DFT results

VFeO4 in C2/m by GGA-PBEsol (remark: not the ground state) => magnetic moment 0.61 μ_B/atom
HgCd2Mg3Se6 in P3m1 by HSE => crystallographic density Dx 4.849 g/cc, average nearest-neighbor distance ⟨dNN⟩ 2.606 Å, lattice parameter a 4.293 Å, lattice constant c 20.86 Å, average Hg-site bond length (4 nearest neighbors) 2.662 Å
NiPd2Mn2Co3 in P-4m2 by GGA-PBEsol (remark: doubtful) => degree of spin polarisation around EF -28.53 %
PbSi3C2Ge2 in Cm, under 1.5 GPa by GGA-PBEsol => V/N 17.4 Å³/atom
Ni5Co2Fe5 in C2/m, strained +3.38% in shear between [010] and [001] by r2SCAN+rVV10 => D(E) averaged from about 0.4 eV below to about 0.4 eV above EF 0.648 states/eV per atom, degree of spin polarisation around EF -59.41 %, largest local magnetic moment (spin contribution) 3.044 Bohr magnetons
Rh5AgNi in R3m, cell parameters taken from NiAgCu5 by GGA-PBEsol => D(E) averaged from about 0.2 eV below to about 0.2 eV above EF 1.097 states/eV per atom
Ba2Pd3SiZn4 in C222 by HSE => E_f -0.48 eV per atom
TiNb3B4 in Pmm2 by r2SCAN+D3(BJ)-ATM (remark: doubtful: it includes the strain energy of another functional's geometry) => E_f -0.88 eV per atom
Zn2Cd3S4Se in Imm2 by r²SCAN => V/N 19.3 Å³/atom
Y3Al9N2 in P-3m1 by MS-B86bl => computed energy band gap 0.00 eV
PbIn2F4 in I4/mmm by r2SCAN+rVV10 => onset of the high-absorption region (α ≥ 10/μm) 2.252 eV, reflectivity R(λ = 589 nm) 30.10 %, RI at 589 nm 3.429, absorption index k at 589 nm 0.082, RI at 193 nm 1.446, absorption index k at 193 nm 0.698
TaTi4C5 in I4/m, cell parameters taken from Zr4TaC5 by GGA-PBEsol => elastic modulus C33 215.9 GPa, elastic modulus C44 150.3 GPa, ν_VRH 0.122, polycrystalline P-wave velocity 6.733 km s⁻¹, transverse wave speed cT in a polycrystalline solid 4.417 km s⁻¹, Debye temperature ΘD from the average sound velocity 624.0 K
W3NbSe5Te3 in P3m1, +3% [0001] uniaxial strain by HSE => computed energy band gap 0.00 eV
Be3Mg3SeTe5 in P3m1 by MACE-MPA-0 (machine-learned potential) => elastic modulus C44 12.03 GPa, ν_VRH 0.335, polycrystalline P-wave velocity 4.331 km s⁻¹, transverse wave speed cT in a polycrystalline solid 2.157 km s⁻¹, Debye temperature ΘD from the average sound velocity 239.4 K
LiKCsSb in P21/m by GGA-PBEsol => crystallographic density Dx 3.321 g/cc, average nearest-neighbor distance ⟨dNN⟩ 3.165 Å, lattice parameter a 6.503 Å, b 6.304 Å, lattice constant c 7.580 Å, conventional unit-cell parameter β 104.6 °
Co2YB2 in I4/mmm, cell parameters taken from YCo2P2 by r2SCAN-L => D(E) averaged from about 0.2 eV below to about 0.2 eV above EF 0.610 states/eV per atom
Li2Ba2BiSb in Imma, +2% biaxial strain in the (001) plane by B1WC => computed energy band gap 1.00 eV
WSSe in P-6m2, biaxial ε∥ = -0.5%, (0001) plane by r2SCAN+D3(BJ) => harmonic average of the effective mass of holes over crystal directions 0.731 m0, ΔE vs. the undeformed cell 0.885 meV atom⁻¹, average in-plane stress (tensile positive) -1.409 GPa
Ag2CdGeS3Se in Cm by BLYP (remark: doubtful) => harmonic average of the effective mass of holes over crystal directions 0.250 m0
AlInTe2 in I-42d by r²SCAN => V/N 34.2 Å³/atom
Ge5Si2 in R3m by r²SCAN => harmonic average of the effective mass of holes over crystal directions 0.105 m0
Mn5C3 in I4/mcm by PBEsol+DMFT => maximum PM-phase persistent d-shell moment 0.524 Bohr magnetons, largest equal-time local magnetic moment of any d shell 2.037 Bohr magnetons, ratio of the quasiparticle effective mass to the band mass 1.590
SrIn2SnO6 in R-3 by GGA-PBEsol => V/N 15.5 Å³/atom
Ge2S3Se in Cm by r2SCAN+D3(BJ) => electron effective mass m* 0.60 m0
Fe4SiGe3 in Cm, spin-paired calculation by WC => D(E) averaged from about 0.4 eV below to about 0.4 eV above EF 1.192 states/eV per atom
Nb2C in P-3m1, biaxial ε∥ = +1%, (11-20) plane by vdW-DF2 => computed energy band gap 0.00 eV; vs experiment: unstrained NbC0.5 (alloy, orthorhombic): band gap 0 eV (a metal, no gap)
Au4CdLi3Ba3 in Cm by GGA-PBEsol => E_f -0.52 eV per atom
OsK3S4 in I4/mmm by TASK => D(E) averaged from about 0.2 eV below to about 0.2 eV above EF 0.538 states/eV per atom, degree of spin polarisation around EF 83.15 %, largest local magnetic moment (spin contribution) 0.960 Bohr magnetons
Ti3NbCo4 in R-3m by PBEsol+DMFT => maximum PM-phase persistent d-shell moment 0.319 Bohr magnetons, largest equal-time local magnetic moment of any d shell 1.768 Bohr magnetons, ratio of the quasiparticle effective mass to the band mass 1.421
Pt12Ni2Ru in I4/m by SevenNet-0 (machine-learned potential) => E_f 0.00 eV per atom
FeAu2In in Pmmm by GGA-PBEsol => crystallographic density Dx 14.16 g/cc, average nearest-neighbor distance ⟨dNN⟩ 2.842 Å, lattice parameter a 3.989 Å, b 4.048 Å, lattice constant c 4.099 Å, average Fe-site bond length (12 nearest neighbors) 2.861 Å
SnAu4Ag in F-43m by GGA-PBEsol (remark: without LO-TO splitting) => ω_max(Γ) 228 cm⁻¹